DFT results

Tl5AtF8 (space group I-4, no. 82) by DFT-r2SCAN -> n-type DOS effective mass 2.6 m_0, effective density of states for electrons at T = 300 K 1e+20 cm^-3, energy offset of the second conduction band from the first 0.38 eV, valence-band hole effective mass 2.5 m_0, hole DOS effective mass 2.3 m_0, effective density of states for holes at T = 300 K 8.7e+19 cm^-3